Task: estimate the r²SCAN result for In5AgO8 in F-43m, no. 216.
Answer: ΔHf -1.6 eV/atom

Task: estimate the r²SCAN result for V2Ag2O7 in C2/m, no. 12.
Answer: ΔHf -1.6 eV/atom

Task: estimate the r²SCAN result for ScFeCsS3 in Cmcm, no. 63.
Answer: ΔHf -1.5 eV/atom

Q: What does r²SCAN+rVV10 give for Y5RbPo8 in C2/m, no. 12?
A: The ΔHf is -1.3 eV/atom.

Q: What does r²SCAN give for ZrRh2Si in Cmcm, no. 63?
A: The ΔHf is -1.0 eV/atom.

Q: What does r²SCAN give for NpTlGeO5 in C2/c, no. 15?
A: The ΔHf is -2.2 eV/atom.

Task: estimate the r²SCAN result for CuPd2Mg3Y3 in P-62m, no. 189.
Answer: ΔHf -0.5 eV/atom

Q: What does r²SCAN give for orthorhombic CuGeO3?
A: The ΔHf is -1.4 eV/atom.

Q: What does r²SCAN give for Tl3La5 in I4/mcm, no. 140?
A: The ΔHf is -0.5 eV/atom.

Task: estimate the r²SCAN result for Pt2ZrScLa2 in Ibam, no. 72.
Answer: ΔHf -1.0 eV/atom

Task: estimate the r²SCAN result for RuFeTiSi in F-43m, no. 216.
Answer: ΔHf -0.7 eV/atom

Task: estimate the r²SCAN+rVV10 result for C26H16N6 in P-1, no. 2.
Answer: ΔHf 0.1 eV/atom

Q: What does r²SCAN give for WNa6N4 in P63mc, no. 186?
A: The ΔHf is -0.4 eV/atom.

Q: What does r²SCAN+U give for CdCuK2F6 in Cmmm, no. 65?
A: The ΔHf is -2.5 eV/atom.

Q: What does r²SCAN give for Eu2H3I in P-3m1, no. 164?
A: The ΔHf is -1.0 eV/atom.

Task: estimate the r²SCAN result for Sc2MgAl in P4/mmm.
Answer: ΔHf -0.3 eV/atom

Task: estimate the r²SCAN+rVV10 result for Au2GeTe2 in P21/c, no. 14.
Answer: ΔHf 0.0 eV/atom

Task: estimate the r²SCAN+rVV10 result for Ag3AsSe4 in P-43m, no. 215.
Answer: ΔHf 0.0 eV/atom

Q: What does r²SCAN give for Cu2Ra3H8 in R-3m, no. 166?
A: The ΔHf is -0.4 eV/atom.

Q: What does r²SCAN give for AuYCa2 in P4mm, no. 99?
A: The ΔHf is -0.4 eV/atom.

Task: estimate the r²SCAN result for Eu4N2HBr in R-3m, no. 166.
Answer: ΔHf -1.3 eV/atom

Q: What does r²SCAN give for CaSrBa2O4 in P2/m, no. 10?
A: The ΔHf is -2.9 eV/atom.

Q: What does r²SCAN+rVV10 give for TiLaRbSe4 in P21/m, no. 11?
A: The ΔHf is -1.7 eV/atom.

Task: estimate the r²SCAN+rVV10 result for C6H12PN3S in R3m, no. 160.
Answer: ΔHf -0.1 eV/atom

Task: estimate the r²SCAN+rVV10 result for IrTlCl6 in R-3m, no. 166.
Answer: ΔHf -0.8 eV/atom

Task: estimate the r²SCAN result for Mo3Si4 in I4/mmm.
Answer: ΔHf -0.4 eV/atom

Q: What does r²SCAN+rVV10 give for C11H11N3O2S in P-1?
A: The ΔHf is -0.1 eV/atom.

Q: What does r²SCAN give for VBiO4 in C2, no. 5?
A: The ΔHf is -2.1 eV/atom.

Q: What does r²SCAN+rVV10 give for K3SbSe3 in P213, no. 198?
A: The ΔHf is -1.1 eV/atom.

Q: What does r²SCAN+rVV10 give for Ba6S2I3Br in C2/m, no. 12?
A: The ΔHf is -1.9 eV/atom.

Task: estimate the r²SCAN result for Ga6Cu6Sr in Immm, no. 71.
Answer: ΔHf -0.2 eV/atom

Q: What does r²SCAN+rVV10 give for Cu2K2RbCl6 in C2/m, no. 12?
A: The ΔHf is -1.6 eV/atom.